First-principles data

substitutional carbon (C_O) with additional hydrogen near the a-HfO2/a-InGaZn4O7 heterointerface, 0.2 Å deep in a-HfO2, measured from interface 1 by HISS (remark: one site in one model; shallow levels aren't counted; the passivant doesn't stay bonded at the defect; includes a wider rearrangement of the stack) → stable charge state at the a-InGaZn4O7 VBM 7 e, q at EF = E_CBM of amorphous InGaZn4O7 5 e
N_O defect near the interface between amorphous Al2O3 and the amorphous InGaZn4O7 beneath it, d = 2.2 Å from interface 1 into a-InGaZn4O7, local coordination 4 × Zn by r²SCAN (remark: one site in one model; shallow levels aren't counted; includes a wider rearrangement of the stack; a more oxidized form may be more stable) → stable charge state at the a-InGaZn4O7 VBM 5 e, q at EF = E_CBM of amorphous InGaZn4O7 -1 e